Computed values

| formula | space group | case | functional | lattice constant a [Å] | lattice constant b [Å] | lattice constant c [Å] | mean distance from the doped site to its 12 nearest neighbours [Å] | change in volume per atom [%] |
|---|---|---|---|---|---|---|---|---|
| Pt7Cu5 | C2, monoclinic | platinum-site gallium (site 3 of 5), 1 out of 21 | DFT-r2SCAN | 8.917 | 8.142 | 4.650 | 2.711 | -0.227 |